DFT-LDA predicts that a (111) slab of L12 Ni₃Fe (6.1 Å thick) (remark: doubtful: it includes the strain energy of another functional's geometry) has a surface formation energy of 2.58 J m-2.
GGA-PBEsol gives a (110) slab of ordered Sc₀.₅Al₀.₅N in P4/mmm (6.4 Å thick) a surface formation energy of 1.20 J m-2.
GGA-PBE predicts that a (0001) slab of Cu₃Sn in P6₃/mmc (4.2 Å thick) (remark: doubtful: it includes the strain energy of another functional's geometry) has a surface formation energy of 0.77 J m-2.
GGA-PBE predicts that a (100) slab of ordered In₀.₂Ga₀.₈ in P4/nbm (5.7 Å thick) (remark: doubtful: it includes the strain energy of another functional's geometry) has a surface formation energy of 0.44 J m-2.
DFT-LDA predicts that a (110) slab of NiSi in Pmmn (11.0 Å thick) has a surface formation energy of 1.24 J m-2.
PET-OMAD-S (machine-learned potential) gives a (010) slab of ordered Ta₀.₅Nb₀.₅Ga₃ in C2/m (7.7 Å thick) a surface formation energy of 1.51 J m-2.
MACE-MPA-0 (machine-learned potential) gives a (010) slab of AlCu in P2₁/m (5.4 Å thick) a surface formation energy of 1.25 J m-2.
revPBE gives a (111) slab of K₂MoCl₆ in Fm3̄m (11.2 Å thick) (remark: doubtful: it includes the strain energy of another functional's geometry) a surface formation energy of 0.02 J m-2.